{"formula": "tetragonal SrPd4Si2", "sg": "P42/mnm", "xc": "PET-OMAD-S (machine-learned potential)", "formation energy from the elements [eV atom⁻¹]": -0.76}
{"formula": "trigonal UV2O6", "sg": "P-31m", "case": "neutral H(i) defect, calculated in a cell of 27 atoms", "xc": "DFT-PBEsol", "total magnetization of the cell [Bohr magnetons]": 13, "maximum spin magnetic moment on a single atom [Bohr magnetons]": 1.143}